{"compound": "alpha-Al2O3", "space_group": "R-3c", "system": "C on Al's site next to N on O's site, charge +1, spin 1/2, about C1 symmetry, nucleus: Al with 5 O at 1.84 to 1.97 Å and 1 N at 2.05 Å, 2.05 Å from the atom with the most spin", "method": "r2SCAN on HSE06 geometries", "remark": "this charge is never the stable one", "²⁷Al CQ [MHz]": 3.89, "Voronoi spin population of the atom [electrons]": 0.000}